DFT results

Formula; System; Functional; Remark; Energy relative to the bulk β (C2/m) phase and free H2O at 0 K [meV per cation]
freestanding 6-cation-layer (001) slab cleaved from bulk C2/m β-Ga2O3; indexed on a 12.2 × 3.0 × 5.8 Å cell, 2×1 cell, with 2 H2O taken up on each face per 37 Å² cell; r2SCAN on r2SCAN+rVV10 geometries; not checked against measurements; -38.4